Calculated properties

| Compound | Space group | System | Functional | Remark | Surface energy [J/m²] |
|---|---|---|---|---|---|
| Pt5Ti(100) surface | Cmmm | film 3.9 angstroms in thickness | AM05 | doubtful: it includes the strain energy of another functional's geometry | 2.55 |
| Cl2IK3(11-20) surface | P-3m1 | film 4.6 angstroms in thickness | LDA | doubtful: it includes the strain energy of another functional's geometry | 0.25 |
| V2Mo3Cr4 | P-3m1 | (10-10) surface, 7.3 Å film | HSE06 | doubtful: it includes the strain energy of another functional's geometry | 3.56 |
| Sc5Ru4Pt | P4/mmm | (101) surface, 12.5 Å film | PET-OMat-S (machine-learned potential) | - | 1.97 |
| MoNi2(001) surface | Cmcm | film 6.2 angstroms in thickness | MS1 | doubtful: it includes the strain energy of another functional's geometry | 2.45 |
| C2SiTi(100) surface | P-4m2 | film 7.9 angstroms in thickness | MS-PBEl | doubtful: it includes the strain energy of another functional's geometry | 1.99 |
| MgZn2-type CaCd2(10-10) surface | - | film 5.1 angstroms in thickness | HSE06 | doubtful: it includes the strain energy of another functional's geometry | 0.68 |
| Ag6Ca2Zn(10-10) surface | P-3m1 | film 10.1 angstroms in thickness | PBEsol+D3 | doubtful: it includes the strain energy of another functional's geometry | 1.25 |
| In2GaPSb2 | I-4m2 | (100) surface, 8.7 Å film | HSE06 | doubtful: it includes the strain energy of another functional's geometry | 0.48 |
| B6ScV2(10-10) surface | P6/mmm | film 9.1 angstroms in thickness | SevenNet-l3i5 (machine-learned potential) | - | 3.21 |
| AlCuIrRu(110) surface | P4mm | film 6.1 angstroms in thickness | vdW-DF3-opt1 | doubtful: it includes the strain energy of another functional's geometry | 2.36 |
| Au4GeZn(010) surface | Fddd | film 6.7 angstroms in thickness | r2SCAN | doubtful: it includes the strain energy of another functional's geometry | 0.82 |
| CaGeIr2Ti(100) surface | I-4m2 | film 6.0 angstroms in thickness | PET-OMAD-S (machine-learned potential) | - | 1.46 |
| IrY5Zn4(110) surface | P4/mmm | film 9.9 angstroms in thickness | LDA | doubtful: it includes the strain energy of another functional's geometry | 1.46 |
| HfIr2Sc2(11-20) surface | P-3m1 | film 4.5 angstroms in thickness | r2SCAN+SOC | doubtful: it includes the strain energy of another functional's geometry | 1.73 |
| Al2Cu2Ni(010) surface | Cm | film 7.1 angstroms in thickness | HSE06 | doubtful: it includes the strain energy of another functional's geometry | 1.74 |
| Au4PtY5(101) surface | P4/mmm | film 10.4 angstroms in thickness | PBEsol | - | 1.40 |
| ordered Mg0.25Zn0.75O(010) surface | P2_1/m | film 4.5 angstroms in thickness | PBEsol | - | 1.89 |
| Ba2S3SeTi(010) surface | Immm | film 4.9 angstroms in thickness | PET-OMat-S (machine-learned potential) | - | 0.22 |
| Fe3Ni4(010) surface | Immm | film 8.8 angstroms in thickness | r2SCAN | - | 2.62 |
| RbSnCl2I | P21/m | (110) surface, 9.2 Å film | LDA | doubtful: it includes the strain energy of another functional's geometry | 0.21 |
| Mo3Ta3W2(010) surface | Immm | film 11.2 angstroms in thickness | r2SCAN+SOC | doubtful: it includes the strain energy of another functional's geometry | 3.12 |
| CoW2(101) surface | I4/mcm | film 3.7 angstroms in thickness | EAM (force field) | - | 2.65 |
| InIr2W(110) surface | P4/mmm | film 16.1 angstroms in thickness | HSE06 | doubtful: it includes the strain energy of another functional's geometry | 2.34 |
| ZrIn2Al | I4/mmm | (100) surface, 10.3 Å film | HISS | doubtful: it includes the strain energy of another functional's geometry | 1.50 |
| Ni2Si2Zr(100) surface | P4/nmm | film 7.6 angstroms in thickness | OFR2 | doubtful: it includes the strain energy of another functional's geometry | 2.04 |
| GeHgK2Se4(100) surface | I-42m | film 11.9 angstroms in thickness | vdW-DF3-opt1 | doubtful: it includes the strain energy of another functional's geometry | 0.33 |
| Co5FeNi2(100) surface | I4/mmm | film 5.2 angstroms in thickness | EAM (force field) | - | 1.98 |
| Ta8Ti(110) surface | I4/mmm | film 13.9 angstroms in thickness | SOGGA | doubtful: it includes the strain energy of another functional's geometry | 2.71 |
| N2YZr(110) surface | P4/mmm | film 4.7 angstroms in thickness | PET-OMat-S (machine-learned potential) | - | 1.00 |
| RhRu2(10-11) surface | P-3m1 | film 9.2 angstroms in thickness | CHGNet 0.3.0 (machine-learned potential) | - | 1.77 |
| C5HfTa4(001) surface | I4/m | film 8.9 angstroms in thickness | r2SCAN | - | 1.68 |